formula; space group; theory; remark; bulk over shear modulus; longitudinal sound speed [km/s]; transverse sound speed [km/s]; mean sound speed [km/s]; Debye temperature [K]; minimum lattice thermal conductivity [W/(m K)]
Y2Mo3Si4; P21/c; r2SCAN; metallic, and in good metals electrons carry most of the heat; 1.55; 6.92; 4.07; 4.51; 525; 1.3
LaMgAg4Zn2; R-3m; r2SCAN; metallic, and in good metals electrons carry most of the heat; 3.58; 3.60; 1.62; 1.83; 201; 0.52
Ca2In3Sn; Pmm2; r2SCAN; metallic, and in good metals electrons carry most of the heat; 2.98; 3.29; 1.58; 1.78; 177; 0.40
YAuZn11; C2/m; r2SCAN; metallic, and in good metals electrons carry most of the heat; 1.89; 4.53; 2.52; 2.81; 336; 0.86
Sc₂HfTiP₄; No. 10; r2SCAN; metallic, and in good metals electrons carry most of the heat; 1.52; 6.65; 3.93; 4.36; 498; 1.2
C₂₄H₁₄O₄; No. 2; r2SCAN+rVV10; -; 2.46; 3.78; 1.94; 2.18; 305; 0.95
C₇H₉LiO₉S; No. 2; r2SCAN+rVV10; -; 2.32; 4.41; 2.30; 2.58; 367; 1.1
SrIr₂Zn₂B; No. 123; r2SCAN; metallic, and in good metals electrons carry most of the heat; 1.57; 4.84; 2.84; 3.15; 368; 0.90
Ca₂Pd₃CuGe₄; No. 115; r2SCAN; metallic, and in good metals electrons carry most of the heat; 3.80; 4.39; 1.94; 2.19; 246; 0.66
Zr₅Rh; No. 65; r2SCAN; metallic, and in good metals electrons carry most of the heat; 2.76; 4.60; 2.27; 2.55; 274; 0.66
RuRh₂Pd; No. 166; r2SCAN; metallic, and in good metals electrons carry most of the heat; 1.95; 5.99; 3.31; 3.68; 456; 1.2
Sr₃Ag₂Si₄; No. 12; r2SCAN; metallic, and in good metals electrons carry most of the heat; 1.61; 4.93; 2.87; 3.19; 327; 0.71
Ba₃NbO₆; No. 1; r2SCAN; -; 2.86; 4.63; 2.26; 2.54; 291; 0.76
Ba₂AuHfSe₅; No. 36; r2SCAN+rVV10; metallic, and in good metals electrons carry most of the heat; 2.32; 3.13; 1.64; 1.83; 180; 0.39
Ni₃CuO; No. 221; r2SCAN; metallic, and in good metals electrons carry most of the heat; 2.87; 5.64; 2.75; 3.09; 420; 1.3
La₂MnIr₄Si₃; No. 115; r2SCAN; metallic, and in good metals electrons carry most of the heat; 2.77; 4.71; 2.33; 2.61; 298; 0.76
Sr4MgZn2; R-3m; r2SCAN; metallic, and in good metals electrons carry most of the heat; 2.04; 3.11; 1.69; 1.89; 171; 0.33
Sr₆AlSb₂; No. 189; r2SCAN+rVV10; metallic, and in good metals electrons carry most of the heat; 1.91; 3.55; 1.97; 2.20; 196; 0.37
In₂V₂O₇; No. 227; r2SCAN+U; -; 3.29; 7.01; 3.26; 3.67; 494; 1.5
ZrTiZnN; No. 63; r2SCAN; metallic, and in good metals electrons carry most of the heat; 1.52; 6.84; 4.05; 4.48; 554; 1.4
HfTi5Zn4; P4/mmm; r2SCAN; metallic, and in good metals electrons carry most of the heat; 2.00; 5.39; 2.95; 3.29; 388; 0.98
cobalt tantalate (CoTa₂O₆); No. 136; r2SCAN+U; -; 2.27; 6.28; 3.31; 3.70; 488; 1.4
BaSrAuSi₃; No. 69; r2SCAN; metallic, and in good metals electrons carry most of the heat; 1.40; 4.81; 2.91; 3.21; 327; 0.69
K2W2O7; P21/c; r2SCAN; -; 1.85; 4.23; 2.37; 2.63; 321; 0.84